DFT results

We ran r2SCAN+rVV10//rev-vdW-DF2 on the reaction Rh(acac)(cod)* → Rh(cod)* + acac* on Rh(111) precovered with 10.2 Si per nm² (1.57 nm² cell, acac: acetylacetonate, cod: 1,5-cyclooctadiene) (remark: the same calculation in rev-vdW-DF2 missed its lab check on clean surfaces' barriers; only an estimate, as no saddle converged; the slab's lower magnetic state isn't used; it binds differently on the clean surface; the clean surface's value is doubtful) and found that its change in transition-state energy from the clean surface, with both energies relative to the gas is -1.08 eV.